DFT results

Pt2Ir2Sr4CN3 (Fmmm) | r2SCAN (remark: doubtful: the cell and its end members may not have kept one structure) | energy of mixing ΔE_mix (reference states: Sr2IrPtN2 and Sr2IrPtC2, both in space group Pmmm): -47.24 meV per atom
PtIrSr2CN (F222) | PBEsol (remark: doubtful: the cell and its end members may not have kept one structure) | energy of mixing ΔE_mix (reference states: Sr2IrPtN2 and Sr2IrPtC2, both in space group Pmmm): -46.39 meV per atom